Simulation summary

According to HSE06 hybrid DFT, CuI-V has a computed energy gap of 2.91 eV. Experimentally, CuI (zincblende, F-43m) has a band gap of 3.1 eV. At the HSE06 hybrid DFT level, tetragonal O2Rb2Zn in I4/mmm, tetragonal shows a computed energy gap of 3.45 eV.